{"formula": "Hg2MgSTe2", "sg": "Imm2, No. 44", "xc": "DFT-PBEsol", "volume [Å3/atom]": 30.5}
{"formula": "ordered AlSe0.75S0.25", "sg": "P3m1, No. 156", "xc": "PBE+D3(BJ)", "lattice parameter a [Å]": 3.684, "c-axis lattice parameter [Å]": 16.12}
{"formula": "MnAu2", "sg": "I4/mmm", "case": "(001) surface, 4.3 Å film", "xc": "DFT-PBEsol", "surface formation energy [J m⁻²]": 1.49}
{"formula": "ordered W0.5Mo0.5Te2", "sg": "P-6m2, No. 187", "case": "under -1.5% of biaxial strain in the (0001) plane", "xc": "DFT-PBE", "calculated widest DOS gap near the Fermi level E_F [eV]": 0.694, "calculated E_LUMO − E_HOMO [eV]": 0.694}
{"formula": "zinc-blende AlP", "sg": "F-43m", "experimental value": "formation enthalpy -164.5 kJ/mol (298 K, relative to white phosphorus)", "xc": "DFT (r2SCAN)", "formation energy [eV per atom]": -0.76}
{"formula": "ordered Cd0.5Hg0.5S(100) surface", "sg": "Pmn2_1, No. 31", "case": "6.3 Å film", "xc": "DFT-PBE", "surface formation energy [J m⁻²]": 0.24}
{"formula": "TiSnSe4", "sg": "Imma", "xc": "SevenNet-0 (machine-learned potential)", "bulk modulus B [GPa]": 27}
{"formula": "Ti3Pt3GeSi2", "sg": "P-62m, No. 189", "xc": "PET-OMat-S (machine-learned potential)", "bulk modulus B [GPa]": 173}
{"formula": "In2AlGaP4", "sg": "Pm, No. 6", "experimental value": "Al0.25Ga0.25In0.5P (alloy, F-43m): band gap 2.25 eV (disordered alloy, at direct-indirect crossover composition)", "xc": "GW (G0W0 from PBE)", "calculated band gap [eV]": 1.99}
{"formula": "In4AlP2As3(11-20) surface", "sg": "R3m, No. 160", "case": "4.2 Å film", "xc": "DFT (r2SCAN)", "remark": "doubtful: it includes the strain energy of another functional's geometry", "surface formation energy [J m⁻²]": 0.50}
{"formula": "ordered Sn0.25Si0.25Ge0.5", "sg": "Pmn2_1, No. 31", "xc": "DFT-PBEsol", "volume [Å3/atom]": 24.6}
{"formula": "Al2CTe", "case": "(11-20) film, about 7 Å thick (on the ordered crystal's own axes), with S for the outermost Te", "xc": "DFT (LDA)", "calculated minimum direct band gap [eV]": 1.007}